First-principles data

Q: What does r2SCAN on r2SCAN+rVV10 geometries give for an N atom (bonded to 2 C, and to Zn of the surface) of intact adsorbed pyridine on hydroxylated wurtzite ZnO(0001), with 5.6 bridging OH per nm² (coverage 0.92 per nm²) (remark: the slab has an unscreened polarization field; a bond of the surface opens)?
A: The Bader charge of N (ground state) is -1.33 e.

Task: estimate the HSE06 on r2SCAN geometries result for an O atom (bonded to 3 Ga; to 3 Ga and 1 Zn without the defect; 3.09 Å from the defect) at an O vacancy (charge +2; the missing O was bonded to 2 Ga and 1 Zn; nearest metals Zn at 2.2 Å, Ga at 2.4 Å, Ga at 2.9 Å, Zn at 3.3 Å and Ga at 3.3 Å) in non-crystalline Ga-Zn oxide of metal composition Ga:Zn = 5:1 (remark: such values missed their lab check; a learned potential made the glass; includes a lasting rearrangement of the glass).
Answer: quadrupole coupling C_Q of ¹⁷O 4.44 MHz

Q: What does rev-vdW-DF2 give for SiHI2 adsorbed on Si-terminated tetragonal WSi2(112) precovered with 9.6 CO per nm² (1.24 nm² of surface per periodic cell) (remark: the surface itself rearranges; the layer rearranges into a lower form than its reference; an adsorbed state may be short-lived; the layer has a lower arrangement that the search missed; the search may have missed a lower arrangement of the layer; may include a further rebuilding of the surface; the layer is metastable)?
A: The net Bader charge on the adsorbate is 0.13 e, the work function change on adsorption is -0.25 eV and the highest harmonic wavenumber of the adsorbate is 2173 cm-1.

Task: estimate the transition-state theory on HSE06-D3(BJ)//r2SCAN+rVV10 with a ωB97M-V cluster correction result for the reaction O-SiH2(NMe2)* + H2O → O-SiH2(OH)* + HNMe2 (co-reactant's ligand exchange; following O-H* + SiH2(NMe2)2 → O-SiH2(NMe2)* + HNMe2; the grafted Si is bonded to one O of the surface) on (101)-oriented alpha-cristobalite SiO2 with a silanol number of 4.9 OH/nm2 (all single silanols) (calculated in a cell of 1.63 square nanometers) (remark: r2SCAN+rVV10 missed its lab check on barriers).
Answer: log10 of the rate constant of crossing the barrier in s⁻¹ (from the adsorbed state, 300 °C) 5.3 and log10 of the rate constant of crossing the barrier in s⁻¹ (from the adsorbed state, 400 °C) 6.2

Task: estimate the GGA-PBEsol result for the band of the symmetric C-H stretch of CH3 bonded to Si (3 modes per cell) at the reacting site after the step SiMe3Cl → SiMe3* + Cl* on bare (100) surface of TiN (cell covering 1.2 square nanometres) (remark: such values missed their lab check in r2SCAN+rVV10; the product may have lower forms).
Answer: harmonic wavenumber (intensity-weighted mean) 2888 cm-1

Q: What does HSE06 ΔSCF on r2SCAN+rVV10 geometries give for an In atom (in CH3In; bonded to C, and to 3 O of the surface) of the adsorbed product of the step O-H* + O-InMe2* → (O)2InMe* + CH4 (earlier: InMe3 binds at O-H and loses Me as CH4) on hydroxylated α-Al2O3(0001) slab carrying 15.3 bridging OH groups per square nanometer of surface (at a coverage of 0.73/nm²) (remark: not checked against measurements; the product may have lower forms)?
A: The core-level In 3d5/2 binding-energy shift (relative to In bonded to 3 C in gaseous InMe3) is -1.89 eV.

Q: What does r2SCAN+rVV10//rev-vdW-DF2 give for the reaction SiH3Cl* → SiH3* + Cl* on Ni-terminated δ-Ni2Si(100) (axes b < a < c) precovered with 2.9 CH2CHCH2 per nm² (1.05 nm² cell) (remark: not checked against measurements; the layer rearranges into a higher form than its reference, and a lower one may exist)?
A: The reaction energy (each species adsorbed separately) is -0.50 eV.

Task: estimate the r²SCAN result for an In atom (bonded to 5 O; 2.68 Å from the defect) at an O vacancy holding two H (charge 0; as one H on metal and a hydroxyl; the missing O was bonded to 3 In; nearest metals In at 2.0 Å, In at 2.2 Å, In at 2.3 Å, Zn at 3.0 Å and In at 3.2 Å) in glassy InGaZnO4 (remark: not checked against measurements; a learned potential made the glass; includes a lasting rearrangement of the glass; with the core hole its sign may differ).
Answer: initial-state In 1s binding-energy shift (relative to its element's mean in the defect-free film) 0.32 eV and initial-state In 1s binding-energy shift (relative to the same atom without the defect) 0.17 eV

Task: estimate the HSE06 on r2SCAN geometries result for an O atom (bonded to 3 In and 1 Zn; 2.26 Å from the defect) at an O vacancy (charge +2; the missing O was bonded to 1 In, 1 Ga and 2 Zn; nearest metals Zn at 2.2 Å, Ga at 2.3 Å, Zn at 2.4 Å, In at 2.6 Å and Zn at 3.4 Å) in amorphous In-Ga-Zn oxide (In:Ga:Zn = 2:1:3) (remark: such values missed their lab check; a learned potential made the glass).
Answer: quadrupole coupling C_Q of ¹⁷O 2.73 MHz

Task: estimate the GGA-PBEsol result for In at a Σ3(110) twist GB in bcc Mo (one solute per 0.84 nm² of boundary area) (remark: the same calculation in r2SCAN missed its lab check).
Answer: segregation energy from a substitutional site in bulk Mo (negative if bound) (most stable site) -0.10 eV

Task: estimate the RPBE//r2SCAN+rVV10 result for the removal of one surface atom as SiF(g) on Si(111) with a full OH monolayer on the surface Si atoms, after 7.8 nm⁻² of the OH have been replaced by F (simulation cell with a 1.15 nm² cross-section parallel to the surface) (remark: not checked against measurements; an upper bound).
Answer: removal energy (at the easiest site found, with any ligands taken from the surface) 4.97 eV

Q: What does rev-vdW-DF2 give for Ga/MgO(100) (single adatom, bare surface) (remark: the same calculation in r2SCAN+rVV10 missed its lab check on metal adatoms)?
A: The adsorption energy from the free atom (negative if bound) is -0.851 eV.

Task: estimate the r²SCAN result for layered hexagonal (held flat) AlN with Mg on 12.5% of the cation sites and Zr on 12.5% of the cation sites, with the dopants confined to every second basal plane (unstrained Al36Mg6Zr6N48 supercell) (remark: not checked against measurements).
Answer: energy relative to the wurtzite phase 162.5 meV per formula unit

Q: What does ωB97X-D3(BJ) give for the reactant complex of the gas-phase protolysis Al(CH3CH(CH3)O)(CH3)2 + CH3OH → Al(CH3CH(CH3)O)(CH3O)(CH3) + CH4 (2S+1 = 1)?
A: The H-C distance (bond that the reaction forms) is 3.56 Å and the H-C Mayer bond order (bond that the reaction forms) is 0.00.

Q: What does HSE give for a substitutional Cd atom in germanium (at the measured lattice, charge -1, spin 1/2, about Cs symmetry, nucleus: Ge with 4 Ge at 2.45 Å, 3.93 Å from the atom with the most spin, mean of 2 alike) (remark: probably depends on the cell's size; sensitive to the k-mesh; the isotropic part lacks core polarization)?
A: The principal ⁷³Ge hyperfine value (smallest in size) is -1.82 MHz, the principal ⁷³Ge hyperfine value (middle in size) is -2.01 MHz and the principal ⁷³Ge hyperfine value (largest in size) is -8.62 MHz.

Task: estimate the r²SCAN result for the Na–vacancy complex (Na_{Zn}–V_{S}) in sphalerite (zinc sulfide) (charge +1, atom: Na with 3 S at 2.63 Å, part of the defect).
Answer: Bader charge of Na (ground state) 0.85 e

Task: estimate the r²SCAN result for the Hf–N complex (Hf_{Zr}–N_{O}) in monoclinic zirconia (#14) (charge +4, at a 3-fold site of O, C1 symmetry, local vibrational mode: the highest of 2).
Answer: share of the mode's kinetic energy (on the defect's N) 0.61, share of the mode's kinetic energy (on an O 1.35 Å from the defect's N) 0.25 and share of the mode's kinetic energy (on an O 1.37 Å from the defect's N) 0.14

Task: estimate the r2SCAN+rVV10 on rescaled rev-vdW-DF2 geometries result for the Si/Ti-terminated (131) surface of C54-structured TiSi2 containing one Sb-on-Si point defect at a depth of 2.8 Å (lattice parameters a < b < c) (remark: the same calculation in rev-vdW-DF2 missed its lab check on pure metals).
Answer: substitution energy (Sb taken from gaseous SbH3 minus 3/2 H2, Si returned to solid Si) -0.21 eV and segregation energy (from the like site 4.6 Å deep, negative if this site is favored) 0.09 eV

Task: estimate the DLPNO-CCSD(T)/CBS//B3LYP-D4 plus ωB97M-V/SMD solvation result for the bond-breaking attack of HF with H3O⁺ on the Si–Si bond of the Si model cluster SiF3-SiH3 in water (explicit solvation by 3 extra waters, 1 molar etchant in preassociated form, associative channel) (remark: this method missed its lab check).
Answer: Gibbs energy of the reactant complex relative to the separated reactants (25 °C) 33.1 kJ/mol, Gibbs energy of the first transition state relative to the separated reactants (Si-F forms and H transfer, 25 °C) 45.3 kJ/mol, Gibbs energy of the intermediate relative to the separated reactants (adduct, 25 °C) 43.1 kJ/mol, Gibbs energy of the second transition state relative to the separated reactants (Si-Si breaks and H transfer, 25 °C) 143.9 kJ/mol and Gibbs energy of the product complex relative to the separated reactants (25 °C) -85.1 kJ/mol

Q: What does r2SCAN+rVV10 give for a single CuInP2S6-type layer of CuInP2Se6 (-2% in-plane biaxial strain, relaxation started from the polar phase, upward polarization) (remark: not checked against measurements)?
A: The valence band maximum relative to the vacuum above (at Γ) is -5.422 eV and the conduction band minimum relative to the vacuum above (at Γ) is -3.903 eV.

Q: What does r2SCAN with HSE06 band edges give for P replacing O in monoclinic hafnium oxide (4e Wyckoff site with mixed coordination by hafnium (3) and oxygen (1), ⟨d⟩ = 2.19 Å over all neighbours) (remark: a charge may not be stable; this method missed its lab check)?
A: The lowest stable charge is -3 e.

Task: estimate the harmonic transition-state theory on optB88-vdW//rev-vdW-DF2 result for the surface dissociation step N2(ad) → 2 N(ad) on iridium(100) (remark: the same calculation in rev-vdW-DF2 missed its lab check on barriers).
Answer: log10 of the forward rate constant in s⁻¹ (200 °C) -0.7, log10 of the forward rate constant in s⁻¹ (300 °C) 1.4, log10 of the forward rate constant in s⁻¹ (400 °C) 2.9, log10 of the backward rate constant in s⁻¹ (300 °C, per site at unit coverages) 5.2 and log10 of the reaction probability per collision from the gas (300 °C) -8.3

Task: estimate the BEEF-vdW on rev-vdW-DF2 geometries result for an ordered monolayer of the phosphonic acid C8H19O3P (R-PO(OH)2 → RPO3H* + H*, R = octyl, H* on a surface anion) on unmodified GaN (10-10) surface (3.04 molecules/nm², 1 per cell) (remark: this kind of calculation missed its lab check; such changes were mostly too negative; protons moved, so the layer isn't quite the equation's product).
Answer: change in work function on coating (the step in the vacuum level, with no band bending) 0.66 eV

Q: What does ωB97X-V give for the product complex (PC) for the ligand exchange WH2Cl3(g) + AlH3(g) → WH3Cl2(g) + AlH2Cl(g) (S = 1/2)?
A: The Al-Cl distance (bond that the reaction forms) is 2.10 Å and the Al-Cl Mayer bond order (bond that the reaction forms) is 1.18.

Task: estimate the rev-vdW-DF2 result for an ordered monolayer of the carboxylic acid C7HF5O2 (R-COOH → RCOO* + ½ H2, R = pentafluorophenyl) on unmodified NiAl (110) surface (2.89 molecules/nm², 1 per cell) (remark: this kind of calculation missed its lab check).
Answer: monolayer thickness (from the uncoated surface's top atom to the molecules', not counting H) 8.3 Å

Q: What does PBEsol ΔSCF on r2SCAN geometries give for the Mo–vacancy complex (Mo_{W}–V_{S}) in 2H-tungsten disulfide (#194) (2H polytype, at the measured lattice, charge 0, atom: Mo with 5 S at 2.37 to 2.40 Å and 2 W at 3.03 Å, part of the defect) (remark: such values missed their lab check, which had only other elements)?
A: The core-level Mo 3d binding-energy shift (relative to Mo on W's site at charge 0) is -0.10 eV.

Task: estimate the B3LYP-D4/C-PCM with no outer waters result for aqueous [Ru(H2PO4)3(H2O)3] (octahedral, doublet, ligand bound by 3 phosphoryl O, protonated at phosphoryl O ×6; ligand, in any protonation state: phosphate).
Answer: O-H bond length of the most positive H 0.974 Å, zero-point energy 511.2 kJ/mol and coordination number of Ru 6

Task: estimate the r2SCAN on r2SCAN+rVV10 geometries result for a surface Ru atom (bonded to 2 H and 9 Ru, and to Si of the adsorbate; 0.1 Å above the adsorbate-free surface's top heavy atom; one of 2 alike) beside intact adsorbed SiCl2 on Ru(0001) with 1 ML of H in fcc sites (at a coverage of 0.99/nm²) (remark: a bond of the surface opens).
Answer: Bader charge of Ru (ground state) -0.16 e, Bader charge of Ru (with the core hole, counting its charge) -0.46 e and range of the initial-state Ru 3d5/2 shifts over the like atoms (highest less lowest) 0.07 eV

Q: What does GGA-PBEsol give for rs-AlN with 25 cation% Mg and 8.33 cation% W (0 GPa, Al32Mg12W4N48 quasirandom supercell, single configuration) (remark: not checked against measurements)?
A: The lattice constant a is 4.146 Å.

Q: What does rev-vdW-DF2 give for adsorbed SiCl4 on NiSi(111) (mixed Ni/Si termination, Cl precoverage 6.9 nm⁻²) (1.16 nm² of surface per periodic cell)?
A: The Cl-Si bond length within the adsorbate is 2.04 Å.

Q: What does r2SCAN ΔSCF give for the S–vacancy complex (S_{C}–V_{C}) in 4H-silicon carbide (4H polytype, charge +2, on the C site with 4 Si at 1.89 Å and the C site with 4 Si at 1.88 to 1.90 Å, atom: C with 4 Si at 1.88 to 1.94 Å, 3.0 Å from the defect) (remark: such values missed their lab check)?
A: The core-level C 1s binding-energy shift (relative to the same site in the perfect crystal) is 0.93 eV, the core-level C 1s binding-energy shift (relative to the mean over C's sites in the perfect crystal) is 0.95 eV, the initial-state part of the C 1s shift (relative to the same site in the perfect crystal) is 1.11 eV and the final-state (screening) part of the C 1s shift (relative to the same site in the perfect crystal) is -0.18 eV.

Q: What does TASK on r2SCAN geometries give for 1.3×10²¹ cm⁻³ V-doped SiC (polytype 4H, P63mc, C-site dopant fraction 2.78%) (periodic dopant array (neutral), hexagonal site, first shell 4 Si, lattice not relaxed for doping (undoped r2SCAN), Cs point group at the site, without SOC) (remark: not checked against measurements; another form is close in energy, and other methods may prefer it)?
A: The calculated mean energy of the lowest minority-spin V d level in the gap (above the valence band edge) is 0.78 eV, the calculated bottom of the lowest minority-spin V d level in the gap (above the valence band edge) is 0.62 eV, the calculated top of the lowest minority-spin V d level in the gap (above the valence band edge) is 0.950 eV, the filling of the lowest minority-spin V d level in the gap is 100 % and the share on V of the lowest minority-spin V d level in the gap is 44 %.